F⁻ attack cleaving the Si-O bond of SiH(CH3)2-OSiH3, a cluster model of a silylated oxide or low-k film, in water (explicit solvation by 3 further H2O, 1 mol dm⁻³ etchant, by an associative mechanism) was studied in PBE0-D3(BJ)/SMD//B3LYP-D4 (remark: this method missed its lab check), where its ΔG‡(25 °C, largest rise from reactants or any earlier minimum) equals 71.8 kJ mol⁻¹ and its log10 of the pseudo-first-order Eyring rate constant per bond in s⁻¹ at 25 °C and 1 mol/L etchant equals 0.2. Within r2SCAN on r2SCAN+rVV10 geometries, reacted hexafluorobutadiene (split into C4F4 (on Hf and O) and 2 × F (on Hf)) on clean m-HfO2(001) (adsorbed at an areal density of 0.95/nm²) (remark: the surface is metastable, as it has a lower form; other products may be lower) is found to have an adsorbate-induced VL shift vs. the surface before adsorption of 0.36 eV. Within PBEsol on rescaled r2SCAN geometries, Br at a vacancy trap on the Al sublattice of tetragonal titanium aluminide (TiAl) (P4/mmm) (remark: not checked against measurements; run without spin, though r2SCAN would give the crystal moments) is found to have a log10 of the vacancy concentration per host atom required to trap 50% of the Br at 100 °C of -60.2, a log10 of the vacancy concentration per host atom required to trap 50% of the Br at 400 °C of -34.1 and a log10 of the vacancy concentration per host atom required to trap 50% of the Br at 800 °C of -22.0. The 11 non-hydroxyl O atoms (those within 4 Å of the defect) at interstitial H (charge -1; as a hydroxyl; nearest metals Zn at 2.6 Å, In at 2.7 Å, Ga at 2.8 Å, In at 2.9 Å and In at 2.9 Å) in amorphous In-Ga-Zn oxide (In:Ga:Zn = 5:1:6) was studied in r²SCAN (remark: not checked against measurements; a learned potential made the glass; it may ionize in a larger cell; metals trap two of the electrons, and in HSE06 such forms are almost never as stable as charge +1; without the cell's charged background, about 0.2 eV higher per unit of positive charge), where its mean O 1s ΔBE (initial state, same atoms, defective minus defect-free) equals 0.05 eV. Within HSE06, Re replacing Sb (ReSb) in tellurantimony (antimony(III) telluride) (Δμi = 0 for all elements, relative to the elemental phases) (remark: an unsure finite-size correction; a hybrid suits this metal reservoir poorly; not checked against measurements) is found to have a formation energy at the VBM for charge state 0 of 1.44 eV and a formation energy at the VBM for charge state -1 of 1.88 eV. Within RPBE on r2SCAN geometries, dissolved Os in Ta4N5 (I4/m) (rich limits set by the pure elements or spontaneous vacancies, ignoring other compounds) (remark: not checked against measurements) is found to have an equilibrium interstitial diffusion activation energy Q in the Ta-rich limit, measured from its lowest-energy site of 5.58 eV and an equilibrium interstitial diffusion activation energy Q in the N-rich limit, measured from its lowest-energy site of 5.81 eV. Within LC-ωPBE-D3(BJ)/SMD//B3LYP-D4, the aqueous cleavage of the Si-C bond of Si(OH)2-CH2 in the ring Si(OH)2CH2(SiH2CH2)2 (a cluster model of SiC or SiCO) by HF (3 more H2O in the explicit shell, etchant at 1 mol/L, alternative route, not the lowest found, dissociative (bond breaks first)) (remark: this method missed its lab check) is found to have a ΔG‡(25 °C, largest rise from reactants or any earlier minimum) of 183.6 kJ mol⁻¹. Within optB88-vdW//rev-vdW-DF2, the elementary step SiHCl3* → SiCl3* + H* on the Si termination of tetragonal MoSi2(112) at 19.4 nm⁻² Mo precoverage (periodic surface cell of 1.24 square nanometres) (remark: the same calculation in rev-vdW-DF2 missed its lab check on clean surfaces' barriers; an adsorbed state may be short-lived; it may split as it lands; the path may rise further; only an estimate, as no saddle converged; further bonds break past the saddle) is found to have an ETS − EIS, with the adsorbed reactant as initial state of 0.30 eV. Within HSE06 ΔSCF on r2SCAN geometries, an In atom (with a share of the trapped electrons; neighbours O at 2.14, 2.20, 2.22 and 2.35 Å; nearest metal In at 2.92 Å; 1.78 Å from the defect) at an O vacancy with one H 2.1 Å away (charge -1; as H on metal; the missing O was bonded to 3 In and 1 Zn; the metals nearest to the vacant site are In at 1.6 Å, In at 1.8 Å, Zn at 2.4 Å, In at 2.8 Å and In at 3.5 Å) in amorphous In-Ga-Zn-O (In:Ga:Zn = 10:1:1) (remark: not checked against measurements; a learned potential made the glass; it may ionize in a larger cell; metals trap two of the electrons, and in HSE06 such forms are almost never as stable as charge +1; without the cell's charged background, about 0.2 eV higher per unit of positive charge) is found to have an In 3d BE shift vs. mean In BE of the defect-free film of -0.28 eV. Within HSE06, a pair made of a C antisite on the Si site and a Si-site vacancy (CSi–VSi) in 4H-silicon carbide (hexagonal and quasi-cubic Si sites, net spin 2 μB at charge 0 and 3 μB at charge -1, metastable configuration at charge 0) (remark: may be a broken-symmetry spin state; the spin is unsure; such values missed their lab check) is found to have an emission FWHM at 0 K for electron capture in charge state 0 of 0.32 eV and a spectral width of the emission at T = 0 K (h⁺ capture, initial q = -1) of 0.32 eV. Within DD-r2SCAN, Si replacing Al (SiAl) in α-aluminum oxide (R-3c) (total magnetic moment 1 μB for q = 0 and 0 μB for q = -1, metastable configuration at q = 0) (remark: it has rearranged away from the named sites; one charge is never the lowest (negative U)) is found to have a configuration-coordinate difference ΔQ between the q = 0 and q = -1 equilibrium geometries of 1.91 amu^½ Å and a largest atomic displacement between the 0 and -1 charge states of 0.18 Å. inward boron diffusion at ScSi(010) (Sc-terminated) (in the c < a < b setting, B at 1.7 atoms/nm², going from its most stable surface site to its most stable site up to 2.15 Å beneath the surface) was studied in rev-vdW-DF2 (remark: not checked against measurements), where its overall classical barrier height (ZPE excluded) equals 0.53 eV, its zero-point energy correction to the barrier equals 0.02 eV and its kinetic prefactor (300 °C) equals 2.3e+12 s⁻¹. InSb (space group F-43m) doped with 4.5×10²⁰ cm⁻³ C occupying 3.12% of the Sb sublattice (periodic doping, neutral charge state, lattice vectors held at pristine r2SCAN+rVV10 values, SOC off) was studied in r²SCAN (remark: the same calculation in HSE06 missed its lab check; the doped cell's gap is inverted), where its blue shift of the absorption edge equals 0.156 eV. An O vacancy holding one H (charge 0; as H on metal; the missing O was bonded to 3 Ga; nearest metals Ga at 1.9 Å, Ga at 2.1 Å, Ga at 2.1 Å, Ga at 3.1 Å and Ga at 3.6 Å) in amorphous Ga2O3 was studied in r²SCAN (remark: not checked against measurements; a learned potential made the glass; this form is never the stable one in HSE06), where its standard deviation of the complete electron paramagnetic resonance line shape from hyperfine coupling to indium, gallium and hydrogen nuclei equals 170.0 mT, its standard deviation σ of the entire In, Ga and H hyperfine pattern in ESR after removing the nucleus with the largest contribution equals 15.2 mT and its fractional spin participation ratio in a supercell of approximately 180 atoms equals 0.024. Within r2SCAN+rVV10, a surface O atom (bonded to H and 2 Mo; donating an H bond to O; 0.5 Å above the adsorbate-free surface's top heavy atom) beside reacted 2,2,6,6-tetramethyl-3,5-heptanedione (enol) (split into C11H19O2 (on Mo) and H (on O)) on Mo(110), with half a layer of O in threefold hollows (2×1) (coverage 0.55 per nm²) (remark: other products may be lower) is found to have a r(O-H) of 0.97 Å, a d_min(O–Mo) of 2.09 Å, a largest bond length d(O–Mo) of 2.13 Å and a H-to-acceptor separation in the H bond donated to oxygen of 2.12 Å. An O atom (bonded to 2 In and 1 Ga; 2.62 Å from the defect) at interstitial H (charge -1; as H on metal; nearest metals In at 1.9 Å, In at 2.0 Å, Ga at 2.7 Å, In at 3.1 Å and Zn at 3.2 Å) in amorphous In-Ga-Zn-O (In:Ga:Zn = 2:3:1) was studied in r²SCAN (remark: such values missed their lab check; a learned potential made the glass; usually not the lowest form at this charge; includes a lasting rearrangement of the glass), where its ¹⁷O quadrupole coupling C_Q (eQV_zz/h) equals 4.84 MHz and its asymmetry parameter η of the electric field gradient tensor equals 0.68.